At the PBEsol+DMFT level, Ti$_3$Co$_5$Al$_4$ in Pmm2, No. 25 (+4.5% equibiaxial strain in (010)) (remark: doubtful: differences from other cells or methods may come from unequal k-meshes, smearings or other settings) shows a mass enhancement of the quasiparticles of 1.391. At the PBEsol+DMFT level, Ca2Ni2O5 in P4/mmm (+2.4% biaxial strain in the (110) plane) (remark: doubtful: differences from other cells or methods may come from unequal k-meshes, smearings or other settings) shows a mass enhancement of the quasiparticles of 3.047. According to PBEsol+DMFT, Cr4Al11 in P-1 (at 12 GPa) has a mass enhancement of the quasiparticles of 1.389. At the PBEsol+DMFT level, La$_2$Ir$_3$NiP$_4$ in P-4m2, No. 115 ([110], [001] shear strain component = +2.4%) (remark: doubtful: the cells may differ in a second way, such as a distortion that only some of them made, so their differences needn't come from the stated change) shows a mass enhancement of the quasiparticles of 1.088.